Calculated properties

Calculations on gaudefroyite (Ca4Mn3O15B3C) with r2SCAN+U yield a formation energy of -2.72 eV atom⁻¹.
Calculations on Rh3Te4 [P63/mmc, no. 194] with vdW-DF-cx yield a formation energy of -0.32 eV atom⁻¹.